{"formula": "atomic hydrogen incorporated interstitially just below the (110)-oriented Rh surface", "case": "1.6 × 10¹⁴ H atoms/cm², most stable position in the 2.15–4.3 Å depth range", "xc": "BEEF-vdW on rescaled rev-vdW-DF2 geometries", "remark": "the same calculation in rev-vdW-DF2 missed its lab check on pure metals", "absorption energy per H atom with respect to H2 gas (negative when exothermic) [eV]": 0.48, "ΔE vs. H(ads) [eV]": 0.69}
{"formula": "H absorbed interstitially below the stepped Ir(211) surface", "case": "1.4 × 10¹⁴ H atoms/cm², most stable position in the 2.15–4.3 Å depth range", "xc": "r2SCAN+rVV10 on rescaled rev-vdW-DF2 geometries", "remark": "the same calculation in rev-vdW-DF2 missed its lab check on pure metals", "absorption energy per H atom with respect to H2 gas (negative when exothermic) [eV]": 1.02, "ΔE vs. H(ads) [eV]": 1.91}
{"formula": "S at a subsurface interstitial site of Al-terminated RuAl(100)", "case": "1.4 × 10¹⁴ S atoms/cm², most stable position in the 2.15–4.3 Å depth range", "xc": "BEEF-vdW on rescaled rev-vdW-DF2 geometries", "remark": "the same calculation in rev-vdW-DF2 missed its lab check on pure metals", "S incorporation energy referenced to gaseous H2S minus H2 (negative means exothermic) [eV]": 2.87, "ΔE vs. S(ads) [eV]": 4.63}
{"formula": "subsurface C interstitial in CoAl(110) (Al/Co termination)", "case": "1.5 × 10¹⁴ C atoms/cm², most stable position in the 2.15–4.3 Å depth range", "xc": "BEEF-vdW on rescaled rev-vdW-DF2 geometries", "remark": "the same calculation in rev-vdW-DF2 missed its lab check on pure metals; a whole plane shifted sideways, so it may depend on the slab's size", "ΔE_abs of C vs. gas-phase CH4 − 2 H2 (negative = exothermic) [eV]": 4.09, "ΔE vs. C(ads) [eV]": 2.27}
{"formula": "subsurface P interstitial in NiSi(111) (Ni/Si termination)", "case": "axes b < a < c, 1.3 P atoms/nm², most stable site up to 2.15 Å deep", "xc": "BEEF-vdW on rescaled rev-vdW-DF2 geometries", "remark": "the same calculation in rev-vdW-DF2 missed its lab check on pure metals; metastable, as a structure with a displaced host atom lies over 1 eV lower", "E_abs(P) vs. PH3(g) − 3/2 H2(g) (exothermic if < 0) [eV]": 2.02, "ΔE vs. P(ads) [eV]": 3.23}
{"formula": "atomic hydrogen incorporated interstitially just below the (100)-oriented Pd surface", "case": "1.6 H/nm², most stable site at depth ≤ 2.15 Å", "xc": "rev-vdW-DF2", "remark": "this method missed its lab check on pure metals", "absorption energy per H atom with respect to H2 gas (negative when exothermic) [eV]": -0.10, "ΔE vs. H(ads) [eV]": 0.37}
{"formula": "subsurface Si interstitial in Al3Sc(111) (Al/Sc termination)", "case": "1.1 × 10¹⁴ Si atoms/cm², most stable position in the 2.15–4.3 Å depth range", "xc": "rev-vdW-DF2", "remark": "this method missed its lab check on pure metals; a host atom moved far off its site; metastable, as a structure with a displaced host atom lies over 1 eV lower", "absorption energy (Si taken from solid Si, negative if exothermic) [eV]": 2.01, "ΔE vs. Si(ads) [eV]": 2.25}
{"formula": "atomic nitrogen incorporated interstitially just below the (111)-oriented Pt surface", "case": "2.1 × 10¹⁴ N atoms/cm², most stable position in the 2.15–4.3 Å depth range", "xc": "r2SCAN+rVV10 on rescaled rev-vdW-DF2 geometries", "remark": "the same calculation in rev-vdW-DF2 missed its lab check on pure metals", "E_abs(N) vs. NH3(g) − 3/2 H2(g) (exothermic if < 0) [eV]": 2.71, "ΔE vs. N(ads) [eV]": 1.62}
{"formula": "fluorine interstitial in the subsurface region of tetragonal MoSi2(112) (Si-terminated)", "case": "1.2 × 10¹⁴ F atoms/cm², most stable position in the 2.15–4.3 Å depth range", "xc": "BEEF-vdW on rescaled rev-vdW-DF2 geometries", "remark": "the same calculation in rev-vdW-DF2 missed its lab check on pure metals", "E_abs of F (gas ref. HF − 0.5 H2, exothermic negative) [eV]": 4.51, "ΔE vs. F(ads) [eV]": 6.26}
{"formula": "N at a subsurface interstitial site of Al-terminated Al3Ta(110)", "case": "1.4 N/nm², most stable site at depth ≤ 2.15 Å", "xc": "RPBE on rescaled rev-vdW-DF2 geometries", "remark": "the same calculation in rev-vdW-DF2 missed its lab check on pure metals", "E_abs(N) vs. NH3(g) − 3/2 H2(g) (exothermic if < 0) [eV]": 1.52, "ΔE vs. N(ads) [eV]": 1.17}
{"formula": "O absorbed interstitially below the stepped Ru(10-15) surface", "case": "1.0 O/nm², most stable site at depth ≤ 2.15 Å", "xc": "RPBE on rescaled rev-vdW-DF2 geometries", "remark": "the same calculation in rev-vdW-DF2 missed its lab check on pure metals", "O incorporation energy referenced to gaseous H2O minus H2 (negative means exothermic) [eV]": 2.49, "ΔE vs. O(ads) [eV]": 3.04}
{"formula": "N absorbed interstitially below the stepped Mo(321) surface", "case": "1.8 × 10¹⁴ N atoms/cm², most stable position in the 2.15–4.3 Å depth range", "xc": "rev-vdW-DF2", "remark": "this method missed its lab check on pure metals", "E_abs(N) vs. NH3(g) − 3/2 H2(g) (exothermic if < 0) [eV]": 1.08, "ΔE vs. N(ads) [eV]": 1.88}